Simulation summary

formula	symmetry	case	method	remark	result
V2CaB6	Immm, No. 71	-	DFT (r2SCAN)	-	D_calc 3.954 g cm⁻³; average nearest-neighbor distance ⟨dNN⟩ 1.988 Å; cell length a 3.088 Å; length of lattice vector b 6.794 Å; unit cell dimension c 8.280 Å; mean V–neighbor distance (10 nearest neighbors) 2.216 Å
YZrPSe	R3m	-	mBEEF	-	density of states within about 0.2 eV of the Fermi energy 0.285 states/eV per atom; average Fermi velocity 3.441 10⁵ m/s
Al2Fe6B	P-62m, No. 189	-	PBEsol+DMFT	-	largest lasting magnetic moment of any d shell in the paramagnetic regime 1.560 Bohr magnetons; largest instantaneous d-shell moment m_inst 2.175 Bohr magnetons
Pd5Fe	-	(010) film, about 11 Å thick, with Cu for the outermost Pd	HSE03	-	density of states within about 0.2 eV of the Fermi energy 0.294 states/eV per atom; spin polarization near the Fermi level -22.14 %; largest single-site spin moment (m_max) 3.545 Bohr magnetons
pyrite-type GeN2	-	-	evGW0@r²SCAN	-	computed largest gap near EF 4.059 eV; computed HOMO-LUMO energy gap ΔEHL 4.059 eV
Ag4Pd2Ca	I4/mmm, No. 139	neutral Pd-on-Ag antisite defect, 28-atom cell	hybrid DFT (HSE06)	-	density of states within about 0.4 eV of the Fermi energy 0.258 states/eV per atom
In2GaAs2Sb	Pmm2	Si substituting for Ga (next to 4 As), 1 in 4	DFT-PBEsol	doubtful	energy of substitution 1.0 eV
In5Sr	P6/mmm, No. 191	neutral O interstitial defect, 36-atom cell	hybrid DFT (HSE06)	doubtful	density of states within about 0.4 eV of the Fermi energy 0.427 states/eV per atom